a-HfO2-coated a-InGaZn4O7, Al on Zn's site with added H (charge +2; 3.6 Å into the amorphous InGaZn4O7 from the interface; nearest its centre are Al at 1.4 Å, H at 1.4 Å and O at 1.7 Å) in a stack by PBEsol on HSE06 geometries (remark: atoms' shifts narrowly missed their lab check; one small model of the interface) => initial-state In 3d binding energy shift due to the defect, for a single atom 2.9 Å from the defect centre 0.38 eV, initial-state Zn 2p binding energy shift due to the defect, for a single atom 2.9 Å from the defect centre 0.21 eV, initial-state O 1s binding energy shift due to the defect, for a single atom 3.1 Å from the defect centre 0.48 eV, initial-state O 1s binding energy shift due to the defect, for a single atom 3.3 Å from the defect centre 0.21 eV, initial-state Ga 2p binding energy shift due to the defect, for a single atom 3.4 Å from the defect centre 0.52 eV, initial-state Zn 2p binding energy shift due to the defect, for a single atom 3.6 Å from the defect centre 0.48 eV
Al2O3 on the cation-terminated In0.5Ga0.5As(001) surface, O vacancy (charge +2; 0.8 Å into the amorphous Al2O3 from the interface; nearest its centre are In at 2.5 Å, Al at 2.9 Å and O at 2.9 Å) in a stack by PBEsol on HSE06 geometries (remark: atoms' shifts narrowly missed their lab check; one small model of the interface; the alloy is an ordered stand-in; atoms move off their sites) => initial-state In 3d binding energy shift due to the defect, for a single atom 2.5 Å from the defect centre 0.98 eV, initial-state Al 2p binding energy shift due to the defect, for a single atom 2.9 Å from the defect centre 0.69 eV, initial-state contribution to the defect-induced O 1s binding-energy shift ΔE_B of an individual atom 2.9 Å from the defect center (algebraically lower of 2 distinct shifts at that distance) 0.52 eV, defect-induced initial-state O 1s binding-energy shift for one atom 2.9 Å from the defect center (higher-valued of 2 site types at that distance) 0.81 eV, initial-state Ga 2p binding energy shift due to the defect, for a single atom 3.2 Å from the defect centre 0.75 eV, initial-state O 1s binding energy shift due to the defect, for a single atom 3.2 Å from the defect centre 0.93 eV